Computed values

* CaZn3O4 (P3m1): GGA-PBEsol calculated min. direct gap 1.038 eV
* TiPtSiGe (No. 31), +1% [100] uniaxial strain: PET-OMat-S (machine-learned potential) strain energy 0.313 meV/atom, uniaxial stress (+ tensile, − compressive) 0.626 GPa
* HfPtSe$_{10}$, 2D slab, lattice parameters set to HfZrSe$_{10}$ values: GGA-PBEsol calculated bandgap energy 0.00 eV
* Ge$_{2}$As$_{2}$O$_{5}$ (No. 164): rev-vdW-DF2 ρ 5.249 g/cm³, average nearest-neighbor distance 2.212 Å, unit cell dimension a 3.271 Å, c-axis lattice parameter 12.81 Å, average distance from the As site to its 3 nearest neighbors 2.073 Å